DFT-PBEsol gives substitutional Si on the Ga site (SiGa) (site 3 of 3) in InGa₃P₄ (space group R3m, No. 160) (under +3% of biaxial strain in the (0001) plane ({111} on the underlying cubic axes), 1 in 12) a cell parameter a of 4.036 Å, a cell length c of 37.67 Å, an average of the 4 shortest interatomic distances from the doping site of 2.336 Å and a volumetric strain based on volume per atom of -0.856 %.